Calculated properties

1. copper magnesium vanadium oxide CuMgVO<sub>4</sub> (space group Cmcm, #63), molybdenum at the vanadium position: r2SCAN with HSE06 band edges (remark: further charges may be stable) transition level above valence band (+1/0) 1.74 eV, transition level below conduction band (+1/0) 0.90 eV
2. manganese tin fluoride MnSnF<sub>4</sub> (space group P-1, #2), (1-11) surface plane, terminated by F over F and F: r2SCAN+U surface energy 0.31 J/m2
3. BaMg5Bi4 (space group P-3m1), O on Bi's site, site 2d at 1/3 2/3 0.4, in the growth that favours it most: r2SCAN+rVV10 with HSE06 band edges formation energy with Fermi level at valence band top (charge +1) 1.92 eV, formation energy with Fermi level at valence band top (charge 0) 2.40 eV, formation energy with Fermi level at valence band top (charge -1) 2.99 eV
4. magnesium zinc oxide MgZnO<sub>2</sub> (space group R-3m, #166), (10-14) surface plane, terminated by MgZnO<sub>2</sub> over MgZnO<sub>2</sub>, from the bulk band edges: HSE06 ionization energy 6.07 eV